Calculated properties

Compound & Symmetry & Case & Functional & Remark & Result & measured \\
\hline
ordered Hf0.25Zr0.75O2 & P-4m2, No. 115 & - & AM05 & doubtful & hole mass (harmonic mean over directions) 1.628 m_e & - \\
Y2SeTe2 & P-6m2, No. 187 & - & r2SCAN meta-GGA & - & hole mass (harmonic mean over directions) 0.248 m_e & - \\
ScBN2 & R3m, No. 160 & - & mBJ & - & hole mass (harmonic mean over directions) 3.158 m_e & - \\
bismuth triselenide & - & two-dimensional crystal & DFT (PBEsol) & doubtful: two programs disagree under PBEsol & hole mass (harmonic mean over directions) 0.775 m_e & - \\
AuCuAl2O4 & P-6m2, No. 187 & - & DFT (PBE) & - & hole mass (harmonic mean over directions) 0.502 m_e & - \\
scheelite-type hafnium germanate & - & (001) in-plane biaxial strain of +3%, no out-of-plane cell relaxation & rev-vdW-DF2 & doubtful & hole mass (harmonic mean over directions) 2.953 m_e & - \\
GeZr2O6 & Immm, No. 71 & - & DFT-LDA & doubtful & hole mass (harmonic mean over directions) 1.086 m_e & - \\
Ga2AlN3 & P3m1, No. 156 & +6.75% [1-100]/[0001] shear strain & WC & - & hole mass (harmonic mean over directions) 0.453 m_e & - \\
ordered Ge1.5Si1.5N4 & P-6, No. 174 & (0001) plane strained biaxially by +1% & optB88-vdW & doubtful & hole mass (harmonic mean over directions) 3.446 m_e & - \\
ordered In0.75Ga0.25Se0.5S0.5 & P3m1, No. 156 & (0001) in-plane biaxial strain of -3%, no out-of-plane cell relaxation & PBEsol+D3(BJ) & - & hole mass (harmonic mean over directions) 0.252 m_e & - \\
W3MoO12 & Pmm2 & +1.2% uniaxial strain along [010] & DFT (PBE) & doubtful & hole mass (harmonic mean over directions) 1.706 m_e & - \\
8H-ZnS & P63mc & -3% biaxial strain in the (0001) plane, other dimensions held & DFT-LDA & - & hole mass (harmonic mean over directions) 0.433 m_e; energy relative to the unstrained cell 23.25 meV/atom; mean in-plane stress, positive in tension -6.986 GPa & unstrained ZnS (phase not stated): hole mass = 0.58 m_e \\
ordered Ga0.75Al0.25As & Pmm2, No. 25 & (100) plane strained biaxially by -2% & MS2 & - & hole mass (harmonic mean over directions) 0.179 m_e & - \\
cadmium thioindate & Fd-3m, No. 227 & - & DFT (PBEsol) & - & hole mass (harmonic mean over directions) 0.932 m_e & hole mass = 0.3 m_e \\
ordered Sr0.5Ba0.5HfO3 & Cmmm, No. 65 & with the lattice vectors of SrBaTi2O6 & DFT (PBE) & doubtful & hole mass (harmonic mean over directions) 1.174 m_e & - \\
ordered NaTa0.5Nb0.5O3 & R-3, No. 148 & - & DFT (PBE) & doubtful & hole mass (harmonic mean over directions) 3.667 m_e & - \\
melilite-type Sr2MgGe2O7 & - & uniaxial ε_[001] = +1%, ε⊥ = 0 & rSCAN & doubtful & hole mass (harmonic mean over directions) 6.307 m_e & - \\
YScAlN3 & P3m1, No. 156 & - & LAK & - & hole mass (harmonic mean over directions) 0.459 m_e & - \\
ordered Mg0.5Cd0.5SnO3 & Pmn2_1, No. 31 & (001) plane strained biaxially by +1.5% & DFT (PBEsol) & doubtful & hole mass (harmonic mean over directions) 1.649 m_e & - \\
YSc2InN4 & I-4m2, No. 119 & - & vdW-DF & - & hole mass (harmonic mean over directions) 0.339 m_e & - \\
ordered GeS0.375Se0.375Te0.25 & Pm, No. 6 & - & DFT-LDA & - & hole mass (harmonic mean over directions) 0.310 m_e & - \\
AuCu7O4 & C2/m, No. 12 & - & PBE+D3(BJ) & - & hole mass (harmonic mean over directions) 0.545 m_e & - \\
ordered GaTe0.5Se0.5 & P6_3mc, No. 186 & - & DFT-LDA & - & hole mass (harmonic mean over directions) 0.128 m_e & - \\
Ca3SiSe & Imma, No. 74 & - & DFT (PBEsol) & - & hole mass (harmonic mean over directions) 0.586 m_e & - \\
LiCrS2 & C2/m, No. 12 & - & DFT-LDA & - & hole mass (harmonic mean over directions) 1.384 m_e; largest spin moment on one atom 2.542 μB & LiCrS2 (phase not stated): ordered moment = 2.26 μB (for Cr, 4.2 K) \\
InAlO3 & R3m, No. 160 & with the lattice vectors of GaAlO3 & DFT (PBEsol) & - & hole mass (harmonic mean over directions) 4.298 m_e & - \\
Mg4Zn3O7 & R-3m, No. 166 & uniaxially strained by +3% along [1-100] & r2SCAN meta-GGA & - & hole mass (harmonic mean over directions) 1.252 m_e; energy relative to the unstrained cell 6.748 meV/atom; uniaxial stress, positive in tension 7.565 GPa & - \\
GeSi2 & Cm, No. 8 & pressure: 4 GPa & DFT (PBE) & - & hole mass (harmonic mean over directions) 0.207 m_e & - \\
Pb2TiSnO6 & Pmm2 & - & r2SCAN meta-GGA & - & hole mass (harmonic mean over directions) 0.638 m_e & - \\
Sc2GeSiO7 & Cm, No. 8 & (001) plane strained biaxially by +0.8% & r²SCAN+rVV10 & doubtful & hole mass (harmonic mean over directions) 2.897 m_e & - \\
double perovskite dicesium sodium yttrium hexachloride & - & pressure: 1 GPa & DFT-LDA & doubtful & hole mass (harmonic mean over directions) 1.433 m_e & - \\
elpasolite Cs2LiLaCl6 & Fm-3m & +1.5% shear strain between [001] and [110] & DFT (PBEsol) & doubtful & hole mass (harmonic mean over directions) 1.770 m_e & - \\